First-principles data

compound & symmetry & system & method & remark & result \\
\hline
KIrS2 & P-3m1 & - & WC & - & hole mass (harmonic mean over directions) 0.921 m_e \\
SmNi₂P₂ & No. 69 & +3% biaxial strain in the (001) plane, other dimensions held & HSE06 & - & computed band gap 0.0 eV \\
W$_3$V & I4/mmm, No. 139 & - & r2SCAN & - & volume 15 Å³ per atom \\
AlAu & P4/nmm, No. 129 & - & MS2 & - & density of states within about 0.4 eV of the Fermi level 0.277 states/eV per atom \\
CuNa$_2$KO$_2$ & I4/mmm, No. 139 & - & PBEsol & - & formation energy -1.1 eV per atom \\
ZnPdSc$_2$ & Immm, No. 71 & - & HISS & - & computed band gap 0.0 eV \\
Pd$_3$Sc$_2$Y & P4/mmm, No. 123 & - & PET-OMat-S (machine-learned potential) & - & bulk modulus 101 GPa \\
Sr3SSe2 & Immm & - & PBEsol & - & computed smallest direct gap 2.553 eV \\
SnPb$_6$S$_7$ & R-3m, No. 166 & - & r2SCAN & - & volume 26 Å³ per atom \\
B$_2$Ga$_4$As$_3$Sb$_3$ & P3m1, No. 156 & - & r2SCAN & - & density 5.432 g/cm³; mean distance to the nearest neighbour 2.388 Å; lattice constant a 3.995 Å; lattice constant c 19.69 Å; mean distance from the B site to its 4 nearest neighbours 2.357 Å \\
CdBiO2I & I4mm & - & AM05 & - & volume 21 Å³ per atom \\
W$_2$BiAuO$_8$ & P-1, No. 2 & - & PET-MAD-S 1.6+D3(BJ) (machine-learned potential) & without LO-TO splitting & highest zone-center phonon frequency 885 cm⁻¹ \\
silver zinc phosphate & I-4, No. 82 & +0.8% isotropic strain within the (001) plane & r2SCAN & - & computed smallest direct gap 2.829 eV \\
gallium orthovanadate & I-4, No. 82 & under 6 GPa & GAM & - & lowest optical phonon at the zone centre (negative if imaginary) 147.8 cm⁻¹ \\
MgTiF6 & Fm-3m & - & PBEsol & - & volume 14 Å³ per atom \\
Cd$_2$CaLi$_2$Te$_4$ & C2/m, No. 12 & - & r2SCAN & - & computed band gap 1.8 eV \\